First-principles data

We ran DFT (r2SCAN) on Al4NAs2Sb [Pmm2] and found that its electronic density of states near the Fermi level (within about 0.4 eV) is 0.058 states/eV per atom.
We ran DFT-LDA on Si9Ge3N16 [P1] and found that its electron effective mass is 0.57 m_0.
We ran DFT (r2SCAN) on an antifluorite dilithium selenide(111) slab (d_slab = 17.2 Å) and found that its ionization potential is 4.76 eV.
When Al4Sb3P [P-43m] is calculated with DFT (PBE), the a-axis lattice constant is 6.044 Å.
When a two-dimensional structure of Sc4SeTe5 [Cm] (number of layers: 2) is calculated with DFT-LDA, the ionization potential is 5.63 eV.
When a neutral Te-site vacancy (V_Te) in a sheet of gallium monotelluride (GaTe) (+2.4% in-plane biaxial strain, 36-atom supercell) is calculated with hybrid DFT (HSE06) (remark: doubtful), the ionization potential is 5.15 eV.
We ran DFT (PBEsol) on a neutral Te-site vacancy (V_Te) (next to 1 Cd and 3 Hg) in CdHgTe2 [P3m1] (36-atom cell, chemical potentials of the pure elements) and found that its E_form is 2.13 eV.
When AlGa3N4 [P-43m] is calculated with DFT-LDA, the average volume per atom is 10.8 Å^3/atom.
When Au incorporated on the Mg sublattice (Au_Mg) in MgMnO3 [R-3] (sublattice concentration 1/8) is calculated with DFT (PBEsol) (remark: doubtful), the avg. dopant–NN distance (6 neighbors) is 2.215 Å.
We ran DFT (PBEsol) on a (010) film of PtNiSi2 (about 12 Å thick (on the ordered crystal's own axes)) and found that its electronic density of states near the Fermi level (within about 0.2 eV) is 0.506 states/eV per atom.
When a L12 Fe3Ni(111) slab (d_slab = 6.0 Å) is calculated with EAM (force field), the surface energy per unit area is 1.62 J/m2.
We ran DFT (PBEsol) on MgAl3 [P6_3/mmc] and found that its D_calc is 2.489 g/cm^3, its mean NN distance is 2.864 Å, its a-axis lattice constant is 5.884 Å, its lattice parameter c is 4.683 Å, its mean nearest-neighbour (NN) distance of magnesium for a coordination number of 12 is 2.935 Å and its mean nearest-neighbour (NN) distance of aluminum for a coordination number of 12 is 2.912 Å.